Simulation summary

Calculations on Nb at the Mg position in magnesium vanadium oxide (MgVO$_{3}$) [Cmcm, No. 63] (1 of 6 replaced) with DFT (PBEsol) yield an a of 5.274 Å, a b-axis lattice constant of 10.19 Å, a unit cell dimension c of 5.259 Å, a mean distance between the dopant and its 5 nearest neighbours of 2.019 Å and a volumetric strain based on volume per atom of 1.948 %. With SevenNet-l3i5 (machine-learned potential), we obtain for the neutral Rh vacancy in strontium rhodium silicide (SrRh$_{4}$Si$_{3}$) [P4/mmm, No. 123] (32-atom cell, chemical potentials of the pure elements) a defect formation enthalpy ΔH$_{f}$ of 2.17 eV. With hybrid DFT (HSE06), we obtain for lanthanum palladium arsenide (La$_{2}$PdAs) [Cmcm, No. 63] a calculated band gap of 0.00 eV. Calculations on Si at the C position in YAlCO [P6$_{3}$mc, No. 186] (1 of 8 replaced) with hybrid DFT (HSE06) yield an energy of substitution of 1.55 eV.